Task: estimate the optB88-vdW//rev-vdW-DF2 result for CH2NH2 adsorbed on Ru(0001) (remark: the same calculation in rev-vdW-DF2 missed its lab check).
Answer: formation energy w.r.t. CH4(g) + NH3(g) + H2(g) 0.15 eV